Compound & Space group & Functional & Result \\
\hline
cesium sodium manganese chloride (CsNaMnCl6) & P312, no. 149 & HSE & sizes of the largest moments within atomic spheres (Mn) 3.17 μB \\
Y2PSe & Pmmn, no. 59 & r²SCAN & states at the Fermi level per eV per atom of its element (Y 4d) 0.45; states at the Fermi level per eV per atom of its element (P 3p) 0.051; states at the Fermi level per eV per atom of its element (Se 4p) 0.054 \\
Sr3Mn2VO9 & P2/c & r2SCAN+U & formation energy -2.69 eV/atom \\
intermetallic Y4Ag2InAl & R-3m, no. 166 & r²SCAN & colour CIELAB (L*) 74; colour CIELAB (a*) 2; colour CIELAB (b*) 0.00; colour CIELAB (C*) 2 \\
Zr4Sn2CN & P-3m1, no. 164 & r²SCAN & nearest neighbours (Zr–N) 2.29 Å; nearest neighbours (Zr–C) 2.30 Å; nearest neighbours (Zr–Sn) 3.08 Å \\
titanium tin nitride (Ti3SnN2) & P6_3/mmc, no. 194 & r²SCAN & elastic constant (C11) 301 GPa; elastic constant (C12) 74.3 GPa; elastic constant (C13) 147 GPa; elastic constant (C33) 314 GPa; elastic constant (C44) 111 GPa \\
AgCuIn2Te2Se2 & C2, no. 5 & r2SCAN+rVV10 & mean electron effective mass 0.05 m_e \\
barium uranium titanium oxide (Ba4UTi3O12) & I4/mmm, no. 139 & r2SCAN+U shifted to the HSE06 gap & refractive index at long wavelengths 2.35; electronic permittivity 5.54; refractive index at 589 nm 2.14; birefringence at long wavelengths 0.200; birefringence at 589 nm 0.205; onset of direct absorption at 1 per μm 1.46 eV \\
sodium zinc uranium nitride (Na4ZnU3N8) & R-3m, no. 166 & r²SCAN & nearest neighbours (U–N) 2.17 Å; nearest neighbours (Zn–N) 2.37 Å; nearest neighbours (Na–N) 2.52 Å \\
MgHf2Co3 & P4/mmm & r²SCAN & plasma frequency 3.31 eV; rms Fermi velocity 3.61 ×10⁵ m/s; resistivity times mean free path 20.0 ×10⁻¹⁶ Ω m²; lowest plasma frequency 1.88 eV; highest plasma frequency 3.83 eV; resistivity times mean free path along best axis 15.1 ×10⁻¹⁶ Ω m² \\
intermetallic YPtIn & P-62m, no. 189 & r²SCAN & electrons per atom (filled shells, Y 4d) 2.0; band centre from the Fermi level (filled shells, Y 4d) -2.55 eV; electrons per atom (filled shells, Pt 5d) 9.0; band centre from the Fermi level (filled shells, Pt 5d) -3.36 eV; electrons per atom (filled shells, In 5s) 1.1; band centre from the Fermi level (filled shells, In 5s) -5.96 eV \\
intermetallic Sc3Zr8 & C2/m, no. 12 & r²SCAN & mean Bader charge (Sc) 1.15 e; mean Bader charge (Zr) -0.43 e \\
intermetallic La2ZrTiIr2 & Ibam, no. 72 & r²SCAN & elastic constant (C44) 11.2 GPa; elastic constant (C55) 32.6 GPa; elastic constant (C66) 15.2 GPa \\
intermetallic Sc2RhAu & P4/mmm, no. 123 & r²SCAN & wavelength (dip in reflectance) 440 nm; reflectance (dip in reflectance) 29 % \\
Ag2PbSiF8 & P2/m & r²SCAN & formation energy -2.43 eV/atom \\
C12H12CuN10O2 & P2_1/c, no. 14 & r2SCAN+rVV10 & quadrupole coupling size (O) 7.56 MHz; highest NQR line (O) 2.04 MHz \\
Sr2MgPtO6 & R-3 & r²SCAN & field gradient Vzz (Sr) 1.83 ×10²¹ V/m²; field gradient's asymmetry (Sr) 0.00; quadrupole coupling size (Sr) 13.5 MHz; highest NQR line (Sr) 2.25 MHz; field gradient Vzz (Mg) 0.14 ×10²¹ V/m²; field gradient's asymmetry (Mg) 0.00 \\
intermetallic Y2Zn5Sn & Cmcm, no. 63 & r²SCAN & mean Bader basin volume (Y) 16.7 Å³; mean Bader basin volume (Zn) 17.9 Å³; mean Bader basin volume (Sn) 32.4 Å³ \\
intermetallic NiRh6Al5 & Cmmm, no. 65 & r²SCAN & net magnetic moment 0.00 μB/atom \\
PbCu2TeO6 & P1, no. 1 & HSE & computed band gap 2.81 eV \\
TlAuPSe2S & C2/m, no. 12 & r2SCAN+rVV10 shifted to the HSE06 gap & computed onset above band gap 0.51 eV; onset of direct absorption at 10 per μm 2.97 eV; direct absorption at 589 nm 0.020 per μm; efficiency of an ideal solar cell 0.5 μm thick by direct absorption 11.9 % \\
sodium yttrium protactinium sulfide (Na3Y3PaS8) & R-3m, no. 166 & HSE & computed band gap 1.74 eV \\
Co2Mn3Ti(PO4)6 & P1, no. 1 & HSE & computed least direct gap 2.24 eV \\
Th2GeSe & R-3m & r2SCAN+rVV10 & wavelength (dip in reflectance) 730 nm; reflectance (dip in reflectance) 24 % \\